formula	space group	functional	result
tetragonal RuMnSrGe$_2$	I$\bar{4}$m2	r²SCAN	μ_0M_s 0.35 T; spin polarization at the Fermi level -25 %
cubic Mo$_4$GaTe$_4$S$_4$	F$\bar{4}$3m	r²SCAN	formation energy -0.65 eV/atom
triclinic Ca$_3$K$_2$Si$_3$O$_{10}$	P$\bar{1}$	r2SCAN shifted to the HSE06 gap	RI (long-wavelength limit) 1.64; high-frequency dielectric constant 2.69; refractive index at a wavelength of 589 nm 1.65; long-wavelength birefringence 0.010; birefringence at 589 nm 0.010; Abbe's number 65
tetragonal Ir$_6$MoTa	P4/mmm	r²SCAN	plasma frequency ω$_p$ 5.45 eV; RMS Fermi velocity 6.02 ×10⁵ m/s; product of resistivity and mean free path 11.0 ×10⁻¹⁶ Ω m²; lowest plasma frequency ω$_p$ 5.32 eV; largest principal value of ω$_p$ 5.51 eV; resistivity–mean free path product along the best axis 10.8 ×10⁻¹⁶ Ω m²